At the transition-state theory on r2SCAN+rVV10 (no better than guessing on published processes) level, the initial uptake of tetrakis(dimethylamido)hafnium after the inhibitor 1,3-diisopropylimidazol-2-ylidene (100 Pa; a full layer wherever it stays) on bare W(110) against amorphous Si3N4 having 4.3 NH2 and 4.3 NH sites per nm² (at 10 Pa precursor) (remark: this method missed its lab check on sticking probabilities; first steps on ideal surfaces, not a film's selectivity; one patch of a glass that a learned potential made; the slab has a lower form; this approach missed its lab check on selectivity; uptake on W(110) may be too high) shows a log10 of the ratio of the uptake rate on W(110) to that on Si3N4 at 150 °C of -3.3, a log10 of the ratio of the uptake rate on W(110) to that on Si3N4 at 250 °C of -3.0 and a log10 of the ratio of the uptake rate on W(110) to that on Si3N4 at 350 °C of -2.6.